a-InGaZnO4 (low density, 4.75 g/cc), Zn atom (bonded to 5 O at 1.90 to 2.37 Å), defect-free, quenched sample 2 / r²SCAN with semicore states (remark: such values missed their lab check; a learned potential made the glass) / ⁶⁷Zn C_Q 15.9 MHz
a-GaZnO (Ga:Zn = 1:5), Zn atom (bonded to 3 O; to 4 O without the defect; 1.92 Å from the defect) at an O vacancy (charge 0; the missing O was bonded to 4 Zn; nearest metals Zn at 1.6 Å, Zn at 1.7 Å, Zn at 1.7 Å, Zn at 1.9 Å and Zn at 3.7 Å) / LAK on r²SCAN geometries (remark: such values missed their lab check; a learned potential made the glass) / ⁶⁷Zn C_Q 20.5 MHz
amorphous In-Ga-Zn oxide (In:Ga:Zn = 1:1:4), Zn atom (bonded to 4 O; 3.49 Å from the defect) at interstitial H (charge -1; as a hydroxyl; nearest metals Zn at 2.4 Å, Zn at 2.5 Å, Ga at 2.5 Å, Ga at 2.8 Å and In at 3.2 Å) / r²SCAN (remark: such values missed their lab check; a learned potential made the glass; it may ionize in a larger cell; metals trap two of the electrons, and in HSE06 such forms are almost never as stable as charge +1; includes a lasting rearrangement of the glass) / ⁶⁷Zn C_Q 25.3 MHz / asymmetry parameter η of the electric field gradient tensor 0.33
amorphous multicomponent oxide with In, Ga and Zn cations in a mole ratio of 1:3:2, Zn atom (bonded to 4 O; 3.40 Å from the defect) at an O vacancy (charge +2; the missing O was bonded to 3 Ga; nearest metals Ga at 1.9 Å, Ga at 1.9 Å, Ga at 2.4 Å, Zn at 2.7 Å and Zn at 3.1 Å) / r²SCAN (remark: such values missed their lab check; a learned potential made the glass) / ⁶⁷Zn C_Q -16.0 MHz / asymmetry parameter η of the electric field gradient tensor 0.51
amorphous multicomponent oxide with In, Ga and Zn cations in a mole ratio of 2:1:2, Zn atom (bonded to 5 O at 1.99 to 2.26 Å), defect-free, quenched sample 3 / LAK on r²SCAN geometries (remark: such values missed their lab check; a learned potential made the glass) / ⁶⁷Zn C_Q 7.0 MHz
amorphous multicomponent oxide with In, Ga and Zn cations in a mole ratio of 3:1:2, Zn atom (bonded to 4 O; 3.21 Å from the defect) at an O vacancy holding one H (charge +1; as H on metal; the missing O was bonded to 2 In and 1 Ga; nearest metals Ga at 1.8 Å, In at 2.2 Å, In at 2.4 Å, Ga at 3.4 Å and Zn at 3.5 Å) / HSE06 on r²SCAN geometries (remark: such values missed their lab check; a learned potential made the glass) / ⁶⁷Zn C_Q 24.0 MHz
a-InZnO (In:Zn = 1:3), Zn atom (bonded to 4 O; 2.69 Å from the defect) at an O vacancy holding two H (charge 0; as two H on metals; the missing O was bonded to 1 In and 3 Zn; nearest metals Zn at 1.9 Å, Zn at 2.1 Å, Zn at 2.2 Å, In at 2.3 Å and Zn at 3.0 Å) / r²SCAN (remark: such values missed their lab check; a learned potential made the glass) / ⁶⁷Zn C_Q -21.4 MHz / asymmetry parameter η of the electric field gradient tensor 0.65
amorphous multicomponent oxide with In, Ga and Zn cations in a mole ratio of 2:1:1, Zn atom (bonded to 4 O; 3.61 Å from the defect) at an O vacancy (charge +2; the missing O was bonded to 3 In and 1 Zn; nearest metals In at 2.4 Å, Zn at 2.5 Å, In at 2.6 Å, In at 2.6 Å and In at 3.4 Å) / r²SCAN (remark: such values missed their lab check; a learned potential made the glass) / ⁶⁷Zn C_Q 25.2 MHz / asymmetry parameter η of the electric field gradient tensor 0.88
amorphous In-Ga-Zn oxide (In:Ga:Zn = 3:2:1), Zn atom (bonded to 4 O at 1.89 to 2.02 Å), defect-free, quenched sample 2 / LAK on r²SCAN geometries (remark: such values missed their lab check; a learned potential made the glass; the sign means little, as η is near 1) / ⁶⁷Zn C_Q 18.2 MHz
amorphous multicomponent oxide with In, Ga and Zn cations in a mole ratio of 1:1:2, Zn atom (bonded to 4 O; 2.26 Å from the defect) at interstitial H (charge -1; as a hydroxyl; nearest metals Zn at 2.3 Å, Zn at 2.4 Å, In at 2.5 Å, Ga at 2.6 Å and Ga at 2.8 Å) / LAK on r²SCAN geometries (remark: such values missed their lab check; a learned potential made the glass; it may ionize in a larger cell; metals trap two of the electrons, and in HSE06 such forms are almost never as stable as charge +1) / ⁶⁷Zn C_Q -14.0 MHz
amorphous In-Ga-Zn oxide (In:Ga:Zn = 3:1:1), Zn atom (bonded to 4 O; 2.83 Å from the defect) at an O vacancy holding two H (charge +2; as one H on metal and a hydroxyl; the missing O was bonded to 1 In and 3 Zn; nearest metals In at 2.0 Å, Zn at 2.1 Å, Zn at 2.3 Å, Zn at 2.8 Å and Zn at 3.1 Å) / r²SCAN (remark: such values missed their lab check; a learned potential made the glass) / ⁶⁷Zn C_Q 22.4 MHz / asymmetry parameter η of the electric field gradient tensor 0.17
amorphous Ga-Zn oxide (Ga:Zn = 2:1), Zn atom (bonded to 4 O; 3.36 Å from the defect) at interstitial H (charge +1; as a hydroxyl; nearest metals Zn at 2.3 Å, Ga at 2.4 Å, Zn at 2.6 Å, Zn at 2.8 Å and Ga at 3.1 Å) / HSE06 on r²SCAN geometries (remark: such values missed their lab check; a learned potential made the glass) / ⁶⁷Zn C_Q -23.6 MHz
amorphous multicomponent oxide with In, Ga and Zn cations in a mole ratio of 5:1:6, Zn atom (bonded to 4 O; 2.23 Å from the defect) at interstitial H (charge +1; as a hydroxyl; nearest metals Zn at 2.2 Å, Zn at 2.3 Å, Zn at 2.4 Å, In at 2.8 Å and In at 2.9 Å) / HSE06 on r²SCAN geometries (remark: such values missed their lab check; a learned potential made the glass) / ⁶⁷Zn C_Q 17.0 MHz
amorphous multicomponent oxide with In, Ga and Zn cations in a mole ratio of 1:3:6, Zn atom (bonded to 4 O; 3.54 Å from the defect) at an O vacancy holding two H (charge 0; as two H on metals; the missing O was bonded to 1 Ga and 3 Zn; nearest metals Ga at 1.9 Å, Zn at 2.0 Å, Zn at 2.0 Å, Zn at 2.3 Å and Ga at 3.4 Å) / LAK on r²SCAN geometries (remark: such values missed their lab check; a learned potential made the glass) / ⁶⁷Zn C_Q 19.6 MHz
a-InZnO (In:Zn = 1:5), Zn atom (bonded to 5 O at 1.99 to 2.36 Å), defect-free, quenched sample 1 / HSE06 on r²SCAN geometries (remark: such values missed their lab check; a learned potential made the glass) / ⁶⁷Zn C_Q 26.1 MHz
a-InZnO (In:Zn = 1:1), Zn atom (bonded to 4 O at 1.95 to 2.04 Å), defect-free, quenched sample 3 / r²SCAN (remark: such values missed their lab check; a learned potential made the glass) / ⁶⁷Zn C_Q 16.8 MHz / asymmetry parameter η of the electric field gradient tensor 0.86
amorphous Ga-Zn oxide (Ga:Zn = 1:1), Zn atom (neighbours O at 1.95, 2.07, 2.28 and 2.48 Å; H at 1.59 Å; nearest metal Zn at 3.13 Å; 1.59 Å from the defect) at interstitial H (charge -1; as H on metal; nearest metals Zn at 1.6 Å, Ga at 2.6 Å, Zn at 2.6 Å, Zn at 3.0 Å and Ga at 3.1 Å) / r²SCAN (remark: such values missed their lab check; a learned potential made the glass; usually not the lowest form at this charge) / ⁶⁷Zn C_Q 24.3 MHz / asymmetry parameter η of the electric field gradient tensor 0.76
amorphous Ga-Zn oxide (Ga:Zn = 1:2), Zn atom (bonded to 4 O at 1.89 to 2.07 Å), defect-free, quenched sample 2 / LAK on r²SCAN geometries (remark: such values missed their lab check; a learned potential made the glass; the sign means little, as η is near 1) / ⁶⁷Zn C_Q 22.1 MHz